| Compound | System | Method | Remark | Result |
|---|---|---|---|---|
| low-quartz SiO₂ (0001) surface covered with geminal silanols at 9.7 OH groups per nm² | etch step (*O)2SiF2 + MeOH(g) → (*O)SiF2(OCH3) + *OH (MeOH breaking the Si-O back bond), 1.44 nm² cell | transition-state theory on HSE06-D3(BJ)//r2SCAN+rVV10 | r2SCAN+rVV10 missed its lab check on barriers; a higher saddle may lie on the way | base-10 logarithm of the reaction rate in s⁻¹ per unoccupied site, starting from the gaseous reactant at 1 Torr and 250 °C -4.9; base-10 logarithm of the reaction rate in s⁻¹ per unoccupied site, starting from the gaseous reactant at 1 Torr and 600 °C -2.5; log₁₀ of the surface reaction rate constant k (s⁻¹) from the adsorbed state at 25 °C -10.2; log₁₀ of the surface reaction rate constant k (s⁻¹) from the adsorbed state at 250 °C -1.0; log₁₀ of the surface reaction rate constant k (s⁻¹) from the adsorbed state at 600 °C 3.9 |
| reduced-density amorphous InGaZnO₄ (ρ = 5.53 g cm⁻³) | O atom (neighbours Ga at 1.85 Å (which has 4 O), Ga at 1.88 Å (4 O), Ga at 1.93 Å (4 O)), defect-free, quenched sample 3, 1 eV broadening, energy scale calibrated to ZnO's measured peak | r2SCAN with half a core hole | not checked against measurements; a learned potential made the glass | absolute height of the 1st of 3 peaks in the oxygen K-edge absorption spectrum 0.89 Mb; O K-edge absorption cross section at the 2nd of 3 peaks 0.91 Mb; O K-edge absorption cross section at the 3rd of 3 peaks 1.38 Mb |